Calculated properties

monoclinic Ca7PtGe16O40 (Pm) was studied in r2SCANh, where its computed band gap equals 2.5 eV.
Within HSE06, rhombohedral In16Sn15TeO56 (R-3m) is found to have a computed band gap of 0.0 eV.
Na2LiSb (P63/mmc) was studied in HSE06, where its computed band gap equals 1.4 eV.
SrCuBeGaSe4 (P31) was studied in r2SCAN, where its computed band gap equals 2.0 eV.
Within r2SCAN, hexagonal WP (P-6m2) is found to have a computed band gap of 0.0 eV. Experiment gives WP (B31, Pnma) a band gap of 0 eV (a metal, no gap).
tetragonal MgAl3SnN5 (I-4) was studied in HSE06, where its computed band gap equals 2.6 eV.
Within HSE06, hexagonal Ge2MoN4 (P-6m2) is found to have a computed band gap of 1.2 eV.
Within HSE06, triclinic Li2Ba2(O2)3 (P-1) is found to have a computed band gap of 4.6 eV.
monoclinic KC3ON4H (C2/c) was studied in HSE06, where its computed band gap equals 3.5 eV.
Within r2SCAN, rhombohedral ScBS3 (R-3) is found to have a computed band gap of 1.6 eV.
Ni5PtZn2 (P-4m2) was studied in r2SCAN, where its computed band gap equals 0.0 eV.
trigonal Bi6Zn2Te4Se2S5 (P-3m1) was studied in r2SCAN+rVV10, where its computed band gap equals 0.3 eV.
Within r2SCAN, tetragonal HfZnGa5 (P4/mmm) is found to have a computed band gap of 0.0 eV.
tetragonal Rb2LiPtF5 (P4/mmm) was studied in HSE06, where its computed band gap equals 4.5 eV.
Within r2SCAN, monoclinic CuNb3O8 (P2_1/c) is found to have a computed band gap of 0.8 eV. In experiments on it, the band gap is 1.3 eV (300 K).
Within r2SCAN+rVV10, trigonal In3SbTe2 (P-3m1) is found to have a computed band gap of 0.0 eV.
Within r2SCAN+D4, monoclinic As4S4 (C2/c) is found to have a computed band gap of 1.9 eV. When As4S4 (α-realgar, P21/c) is measured, the band gap is 2.4 eV.
tetragonal HfTaNb4Ge6Sb5Te (P4mm) was studied in r2SCAN, where its computed band gap equals 0.0 eV.
Within DD-r2SCANH with spin-orbit coupling, monoclinic Y2Ge3Te6 (C2/m) is found to have a computed band gap of 1.4 eV.
monoclinic Sr2Be(SO4)(OH)2F2 (C2) was studied in HSE06, where its computed band gap equals 7.4 eV.
monoclinic Li3Zn2Be2Al3S10 (P2_1) was studied in G0W0 with spin-orbit coupling, where its computed band gap equals 5.4 eV.
Within HSE06, K2PdSe2 (Immm) is found to have a computed band gap of 1.6 eV.
LiAlTe2 (I-42d) was studied in HSE06, where its computed band gap equals 3.1 eV.
BaMg3Al2Si2O10F2 (P-1) was studied in HSE06, where its computed band gap equals 7.0 eV.